Computed values

Compound; Space group; Functional; Remark; Result; measured
rhombohedral BaNiF6; R-3m; r2SCAN+rVV10; -; "theoretical density 4.88 g/cm3; decomposition energy (negative if stable) -177 meV atom⁻¹; cohesive energy (E_coh) 4.34 eV atom⁻¹"; -
galena (PbS); -; r2SCAN+rVV10; -; bulk modulus K 61 GPa; bulk modulus = 59.3 GPa (galena, single crystal, 298 K, from single-crystal elastic constants)
(103)-oriented tetragonal CdZnSb3As surface; P4_1; DFT (r2SCAN); may be polar; surface energy per unit area 0.41 J/m^2; -
(110)-oriented orthorhombic HgZn3Se4 surface; Pmn2_1; r2SCAN+rVV10; -; surface energy per unit area 0.43 J/m^2; -
PbSnS2; Pmc21; r2SCAN+rVV10; -; averaged effective mass of the heavier carrier type (electron or hole) 0.54 m_e; -
(110)-oriented cubic Pt2Al surface; Fm-3m; DFT (r2SCAN); -; work function 5.05 eV; -
CaTi2O5; Pmmn; hybrid DFT (HSE06); -; "κ_lat (a axis, 300 K, HSE06 BTE) 7.24 W/m·K; HSE06 phonon thermal conductivity in the b direction at room temperature from Boltzmann transport theory 4.37 W/m·K; HSE06 lattice thermal conductivity κ_lat in the c direction at room temperature from the phonon Boltzmann equation 3.46 W/m·K; phonon mean free path at 50% cumulative lattice thermal conductivity at room temperature (BTE, HSE06) 8.8 nm; average isotopically pure lattice thermal conductivity at room temperature (BTE, HSE06) 5.06 W/m·K; 4ph share of the total scattering rate of heat-carrying phonons at room temperature (HSE06 phonon BTE) 8.2 %"; -
GaVO4; P2/c; hybrid DFT (HSE06); -; calculated min. direct gap 5.06 eV; -